First-principles data

We ran LDA on a neutral vacant fluorine site (Va_F) in a sheet of Ti₂CF₂ (supercell size: 45 atoms) (remark: doubtful) and found that its vacuum work function is 4.80 eV.